First-principles data

compound & symmetry & method & remark & volume [Å³ per atom] \\
\hline
trigonal ZrMoWO₈ & P3m1, no. 156 & r2SCAN+D3(BJ) & doubtful: two programs disagree under rVV10 & 15.9 \\